Formula & Space group & Functional & Result \\
\hline
C32H36Br2N4 & P-1 & r2SCAN+rVV10 & electron effective mass m$_n$* (density of states) 3.0 mₑ; 300 K effective density of conduction-band states N$_C$ 1.3e+20 cm^-3; ΔE to next CB 1.14 eV; hole effective mass 4.3 mₑ; m$_h$* (DOS) 3.7 mₑ; effective DOS N$_v$ (T = 300 K) 1.8e+20 cm^-3 \\
cubic NiPS & No. 198 & DFT-r2SCAN & nickel 3d density of states at the Fermi energy per eV per nickel atom 0.86; phosphorus 3p density of states at the Fermi energy per eV per phosphorus atom 0.28; sulfur 3p density of states at the Fermi energy per eV per sulfur atom 0.26 \\
rhombohedral Na$_4$Tb$_3$ScS$_8$ & No. 166 & DFT-r2SCAN & hole effective mass in the ab plane 0.68 mₑ; c-axis hole effective mass 3.6 mₑ \\
tetragonal CaLa$_2$YCo & No. 123 & DFT-r2SCAN & electric field gradient V$_{zz}$ at Ca -0.17 ×10²¹ V/m²; EFG asymmetry parameter η at the Ca site 0.00; absolute value of eQV_zz/h at the calcium nucleus 0.164 MHz; highest-frequency Ca NQR line 0.035 MHz; electric field gradient V$_{zz}$ at La -6.69 ×10²¹ V/m²; EFG asymmetry parameter η at the La site 0.57 \\
tetragonal Sr$_2$AlO$_4$ & No. 139 & DFT-r2SCAN & calculated width of the forbidden gap in the insulating spin sub-band 5.17 eV \\
hexagonal CaBi$_4$Si$_3$O$_{13}$ & No. 173 & DFT-r2SCAN & K$_0$ 83 GPa \\
hexagonal Y$_3$ZnAl$_3$Si$_2$ & No. 189 & DFT-r2SCAN & CIE L* 80; CIE a* 0.00; CIELAB b* -1; colour coordinate C* (CIELAB) 1 \\
orthorhombic PuI$_2$Br & No. 71 & r2SCAN+rVV10 & absolute value of the spin moment μ$_S$ at the Pu site (SOC included) 4.66 μB; total spin mag. moment incl. SO coupling 4.86 μB per formula unit \\
InAlO3 & R-3 & DFT-r2SCAN & cell volume per atom 10 Å^3/atom \\
orthorhombic Y$_2$PdSn & No. 38 & DFT-r2SCAN & absorptive part of the interband relative permittivity at 0.5 eV 31; absorptive part of the interband relative permittivity at 0.75 eV 33; absorptive part of the interband relative permittivity at 1 eV 28; absorptive part of the interband relative permittivity at 1.25 eV 28; absorptive part of the interband relative permittivity at 1.5 eV 18; absorptive part of the interband relative permittivity at 2 eV 17 \\
tetragonal Pd$_5$Ag$_2$Sb & No. 139 & DFT-r2SCAN & CIE L* 82; CIE a* 1; CIELAB b* 3; colour coordinate C* (CIELAB) 3 \\
triclinic Fe$_{11}$O$_{12}$ & No. 2 & r2SCAN+U & net magnetic moment μ 0.0 μB per atom \\
hexagonal CmBr$_2$ & No. 194 & r2SCAN+rVV10 & heat of formation -1.8 eV/atom \\
tetragonal LaY$_2$AlN & No. 123 & DFT-r2SCAN & electric field gradient V$_{zz}$ at La -21.5 ×10²¹ V/m²; EFG asymmetry parameter η at the La site 0.00; absolute value of eQV_zz/h at the lanthanum nucleus 107 MHz; highest-frequency La NQR line 23.0 MHz; electric field gradient V$_{zz}$ at Y -17.0 ×10²¹ V/m²; EFG asymmetry parameter η at the Y site 0.07 \\
tetragonal La$_2$Ru$_3$IrGe$_4$ & No. 115 & DFT-r2SCAN & average La Bader charge 1.61 e; average Ru Bader charge -0.56 e; average Ir Bader charge -1.03 e; average Ge Bader charge -0.13 e \\
monoclinic Bi$_2$CuMnO$_6$ & No. 5 & r2SCAN+U & absolute value of the spin moment μ$_S$ at the Cu site (SOC included) 0.61 μB; absolute value of the spin moment μ$_S$ at the Mn site (SOC included) 2.70 μB; total spin mag. moment incl. SO coupling 3.99 μB per formula unit \\
cubic Ca$_3$Mn$_2$V$_3$O$_{12}$ & No. 230 & r2SCAN+U & calculated band gap E$_g$ 0.0 eV \\
monoclinic SrCaMnRuO$_6$ & No. 4 & DFT-HSE06 & max. abs. magnetic moment per Mn atom (within atomic spheres) 3.23 μB; max. abs. magnetic moment per Ru atom (within atomic spheres) 1.54 μB; max. abs. magnetic moment per O atom (within atomic spheres) 0.12 μB \\
trigonal TlPdGaF$_6$ & No. 149 & DFT-r2SCAN & conduction-band effective mass 32.00 mₑ \\
orthorhombic BaSrGe$_3$ & No. 65 & DFT-r2SCAN & reflectance trough wavelength 480 nm; reflectance at the dip 34 % \\
NiAs-type CuSn & No. 194 & DFT-r2SCAN & calculated band gap including spin-orbit coupling 0.00 eV \\
tetragonal Y$_2$Rh$_3$PtSi$_4$ & No. 115 & DFT-r2SCAN & 4d orbital population per Y atom (occupied states) 2.1; normalized first moment of the occupied Y 4d projected density of states about E$_F$ -2.77 eV; 4d orbital population per Rh atom (occupied states) 8.4; normalized first moment of the occupied Rh 4d projected density of states about E$_F$ -3.29 eV; 5d orbital population per Pt atom (occupied states) 8.9; normalized first moment of the occupied Pt 5d projected density of states about E$_F$ -4.57 eV \\
monoclinic CsHgHF$_6$ & No. 8 & DFT-r2SCAN & absolute value of eQV_zz/h at the hydrogen nucleus 0.125 MHz; highest-frequency H NQR line 0.095 MHz \\
C12H19Cl2N3OPd & P-1 & r2SCAN+rVV10 & electron effective mass m$_n$* (density of states) 3.3 mₑ; 300 K effective density of conduction-band states N$_C$ 1.5e+20 cm^-3; ΔE to next CB 0.07 eV; hole effective mass 47 mₑ; m$_h$* (DOS) 18 mₑ; effective DOS N$_v$ (T = 300 K) 1.9e+21 cm^-3 \\
RbTlCaCl6 & P312 & r2SCAN+rVV10 shifted to the HSE06 gap & threshold energy for direct absorption of 1 per micrometer 3.89 eV; calculated absorption onset relative to the band gap 0.14 eV; threshold energy for direct absorption of 10 per micrometer 4.09 eV; direct optical absorption coefficient α at λ = 589 nm 0.00 per μm; ideal solar cell efficiency η (thickness L = 0.5 μm, direct absorption) 0.2 % \\
tetragonal Sc$_2$CrAuC & No. 123 & DFT-r2SCAN & absorptive part of the interband relative permittivity at 0.5 eV 36; absorptive part of the interband relative permittivity at 0.75 eV 25; absorptive part of the interband relative permittivity at 1 eV 20; absorptive part of the interband relative permittivity at 1.25 eV 15; absorptive part of the interband relative permittivity at 1.5 eV 14; absorptive part of the interband relative permittivity at 2 eV 13 \\
tetragonal SrRhZn$_2$Ga & No. 123 & DFT-r2SCAN & average Sr Bader charge 1.40 e; average Rh Bader charge -1.22 e; average Zn Bader charge -0.06 e; average Ga Bader charge -0.06 e \\
BaSr3Pd & Pm-3m & DFT-r2SCAN & average Bader volume per Ba atom 57.5 Å³; average Bader volume per Sr atom 34.0 Å³; average Bader volume per Pd atom 61.2 Å³ \\
orthorhombic MgIrPdZn & No. 47 & DFT-r2SCAN & absorptive part of the interband relative permittivity at 3 eV 10; absorptive part of the interband relative permittivity at 5 eV 5.2 \\
Cu2CoSeO6 & C2/c & r2SCAN+U & distance to the convex hull 133 meV atom⁻¹; crystal density 5.74 g/cm³ \\
tetragonal Y$_2$ScMgN & No. 123 & DFT-r2SCAN & plasma frequency 2.41 eV; root mean square (RMS) electron velocity on the Fermi surface 2.87 ×10⁵ m/s; interconnect figure of merit ρλ 25.7 ×10⁻¹⁶ Ω m²; lowest free-carrier plasma energy 2.33 eV; maximum plasma frequency 2.56 eV; resistivity scaling figure of merit ρλ for the best axis 24.4 ×10⁻¹⁶ Ω m² \\
VRhGa2 & P4/mmm & DFT-r2SCAN & vanadium 3d density of states at the Fermi energy per eV per vanadium atom 1.59; rhodium 4d density of states at the Fermi energy per eV per rhodium atom 0.52; gallium 4s density of states at the Fermi energy per eV per gallium atom 0.031; gallium 4p density of states at the Fermi energy per eV per gallium atom 0.20 \\